Simulation summary

breakdown of MoO(OH)Cl$_{2}$ already adsorbed on molybdenum (111) into MoOCl$_{2}$* and OH*
functional: rev-vdW-DF2
molybdenum-oxygen distance in the activated complex (bond being broken): 2.61 Å
rigid-slab imaginary frequency at the first-order saddle point, given as a positive number: 311 cm-1
net Bader charge of the adsorbate at the transition state: -1.96 e
ΔZPE‡ (forward): -0.04 eV

elementary step MoO(OH)Cl* → Mo(OH)Cl* + O* on β-Mo$_{2}$N(001) (Mo/N termination)
functional: rev-vdW-DF2
molybdenum-oxygen distance in the activated complex (bond being broken): 3.50 Å
rigid-slab imaginary frequency at the first-order saddle point, given as a positive number: 103 cm-1
net Bader charge of the adsorbate at the transition state: -1.39 e
ΔZPE‡ (forward): -0.02 eV

reaction Mo(CO)* → Mo* + CO* on Si-terminated hexagonal MoSi2(10-11)
functional: rev-vdW-DF2
remark: an earlier saddle may be higher
molybdenum-oxygen distance in the activated complex (bond being broken): 4.15 Å
rigid-slab imaginary frequency at the first-order saddle point, given as a positive number: 62 cm-1
net Bader charge of the adsorbate at the transition state: -0.54 e
ΔZPE‡ (forward): -0.02 eV

H* + MoO(OH)* → H$_{2}$O* + MoO* on Si-terminated Mo$_{3}$Si(110)
functional: rev-vdW-DF2
remark: the saddle is only one stage's, and another may be higher; DFT didn't follow the whole path
molybdenum-oxygen distance in the activated complex (bond being broken): 2.06 Å
TS O···H distance (bond formation): 1.33 Å
rigid-slab imaginary frequency at the first-order saddle point, given as a positive number: 1351 cm-1
net Bader charge of the adsorbate at the transition state: -0.71 e
ΔZPE‡ (forward): -0.09 eV